First-principles data

formula; system; functional; remark; result
(101)-oriented alpha-cristobalite SiO2 with 4.9 Q3 Si-OH surface sites per nm²; "band of the bend of CH bonded to two C and Hf (the 5th highest in wavenumber of 6 such; 4 modes per cell) at the reacting site before the step O-Hf(C5H5)2Cl* + H2O → O-Hf(C5H5)2(OH)* + HCl (earlier: HfCp2Cl2 binds at O-H and loses Cl as HCl), 1.6 nm² cell"; rev-vdW-DF2; such values missed their lab check in r2SCAN+rVV10; intensity-weighted mean harmonic frequency 896 1/cm
amorphous InGaZnO4 surface with 6.9 OH groups per nm²; "band of the torsion of CH3 bonded to C (mixed with the skeletal bend at N bonded to two C and Si; one mode per cell) at the reacting site before the step O-SiH2(NEt2)* + H2O → O-SiH2(OH)* + HNEt2 (earlier: SiH2(NEt2)2 binds at O-H and loses NEt2 as HNEt2), 1.2 nm² cell"; DFT (PBEsol); "such values missed their lab check in r2SCAN+rVV10; one small patch, and a learned potential made the glass"; ω_harm 312 1/cm